| Formula | Symmetry | System | Functional | Remark | Result |
|---|---|---|---|---|---|
| P-doped wurtzite AlN (8.33% anion substitution) | - | stress-free, Al48P4N44 cell | r2SCAN+rVV10 | the same calculation in HSE06 missed its lab check | calculated band gap (counting any defect levels) 4.01 eV |
| intermediate minimum along the reaction coordinate for Si–N scission by H3PO4 in the water-solvated SiCN model cluster Si(CH2SiH3)(OH)2-NHSiH3 | - | 3 further explicit waters, etchant at 1 mol/L, associative path; at this point: adduct | B3LYP-D4/C-PCM | - | Si-N distance (bond to the leaving group) 2.113 Å |
| gas-phase reaction BMe2(OEt) → BMe2(OH) + C2H4 | - | - | ωB97M-V//PBE0-D3(BJ) | not checked against measurements | activation enthalpy at 298 K (one step) 267.9 kJ/mol; Gibbs energy of activation at 298 K and 1 bar (one step) 265 kJ/mol; Gibbs energy of activation at 500 K and 1 bar (one step) 264 kJ/mol; Gibbs energy of activation at 700 K and 1 bar (one step) 263 kJ/mol |
| cobalt monoaluminide | Pm-3m | B trapped at a vacancy of Co, B next to 8 Al and 6 Co, including the vacancy's formation, B taken from B2H6 with release of H2, removed Co referred to the pure element | PBEsol on rescaled r2SCAN geometries | not checked against measurements; run without spin, though r2SCAN would give the crystal moments | solution energy (without zero-point energy) 3.03 eV; solution energy (with zero-point energy from r2SCAN) 2.64 eV |
| an isolated pair of neutral H and F atoms | - | lowest electronic state found, positive if the F end is positive | scalar-relativistic r2SCAN | - | dipole moment (0.05 Å apart) -0.08 D; dipole moment (0.07 Å apart) -0.16 D; dipole moment (0.1 Å apart) -0.31 D; dipole moment (0.125 Å apart) -0.44 D; dipole moment (0.15 Å apart) -0.55 D; dipole moment (0.2 Å apart) -0.74 D |
| amorphous SiO2 with 4.1 OH per nm² | - | diethylzinc adsorbed on a full inhibitor layer of (dimethylamino)trimethylsilane (bound by SiMe3(NMe2) + H* → SiC3H9* + C2H7N; 2.8 per nm²), less one molecule per cell,, 1.45 nm² cell | ωB97M-V//r2SCAN+rVV10 | not checked against measurements; one patch of a glass that a learned potential made; the slab has a lower form | molecular adsorption energy (negative if bound) -0.84 eV |
| gas-phase reaction WCl5(AsH3) → WCl5 + AsH3 | - | - | ωB97M-V//PBE0-D3(BJ) | this method missed its lab check; spin-orbit coupling is treated only roughly | bond dissociation enthalpy at 298 K 46.1 kJ/mol; Gibbs energy of reaction at 298 K and 1 bar 5 kJ/mol; Gibbs energy of reaction at 500 K and 1 bar -24 kJ/mol; Gibbs energy of reaction at 700 K and 1 bar -52 kJ/mol |
| reaction 5 Nb(CH3)3Cl2(g) + 3 SiCl4(g) + 37/2 H2(g) → Nb5Si3(s) + 15 CH4(g) + 22 HCl(g) | - | - | CCSD(T) with measured sublimation enthalpies and rev-vdW-DF2's formation energy of the solid | - | reaction enthalpy at 298 K -5.23 eV |
| 2H-WSe2 | P63/mmc | Zn on W's site | G0W0@r2SCAN + r2SCAN+rVV10 relaxation energies | not converged with the cell's size; not checked against measurements | transition level above valence band (0/-1) 0.34 eV |
| diamond-cubic Ge | Fd-3m | As on Ge's site next to As on Ge's site, at the measured lattice, charge 0, atom: As with 3 Ge at 2.42 Å, part of the defect | r2SCAN ΔSCF | such values missed their lab check; one k-point can split like atoms by about 0.3 eV | core-level As 3d binding-energy shift (relative to As on Ge's site at charge +1) -1.24 eV; initial-state part of the As 3d shift (relative to As on Ge's site at charge +1) -1.16 eV; final-state (screening) part of the As 3d shift (relative to As on Ge's site at charge +1) -0.08 eV |
| interstitial O at the Σ3 (112)[1-10] symmetric tilt grain boundary in CsCl-type RuAl | - | one solute atom per 0.87 nm² | DFT (PBEsol) | not checked against measurements | Rice-Wang change in the work of separation per solute atom (negative if embrittling) (solute at its most stable site on either fracture surface) -2.04 eV |
| aqueous conversion of [Mg(C3H2O4)(H2O)4] (octahedral, singlet, ligand bound by 2 carboxyl O) to [Mg(C3H2O4)(H2O)5] (octahedral, singlet, ligand bound by 1 carboxyl O) | - | balanced by liquid water; ligand, in any protonation state: malonate | PBE0-D3(BJ)/SMD//B3LYP-D4 with no outer waters | not checked against measurements | standard Gibbs energy change at 25 °C 20.9 kJ/mol |
| amorphous oxide with a metal composition of In:Ga:Zn = 1:3:2 | - | In atom (bonded to 5 O at 2.07 to 2.29 Å), defect-free, quenched sample 5 | r2SCAN with semicore states | such values missed their lab check, which had only other elements; a learned potential made the glass | quadrupole coupling C_Q of ¹¹⁵In 113 MHz |
| first transition state in the aqueous cleavage of the Si-H bond of Si(SiH3)(OH)2-H (a cluster model of silicon) by HF | - | 3 further explicit waters, etchant at 1 mol/L, associative path; at this point: Si-F forms and H transfer | B3LYP-D4/C-PCM | - | Si-H distance (bond to the leaving group) 1.475 Å; magnitude of the imaginary frequency 139 cm-1; Si-F distance (forming bond) 2.204 Å; angle between the forming bond and the bond to the leaving group 78 degrees |
| zinc-blende aluminium arsenide | - | Ta-on-Al substitution | r2SCAN with HSE06 band edges | spin-orbit coupling matters here, and is left out; less sure for a partly filled d or f shell | transition level above valence band (+2/+1) 0.56 eV; transition level below conduction band (+2/+1) 1.53 eV; transition level above valence band (+1/0) 1.07 eV; transition level below conduction band (+1/0) 1.02 eV |
| gas-phase ion-pair formation e⁻ + GaMe2(dmp) → GaMe2⁻ + dmp⁺ (rearranged) + e⁻ | - | dmp: 3-dimethylaminopropyl | B2GP-PLYP-D3(BJ)//ωB97X-D3(BJ) | not checked against measurements | thermochemical threshold energy at 0 K 7.86 eV |